compound	symmetry	system	method	ionization energy [eV]
CsKCd2P2	P-3m1	(11-20) surface, 4.4 Å film	HLE17	2.96
Zr₃S₂Se₄	-	two-dimensional crystal	TASK	6.27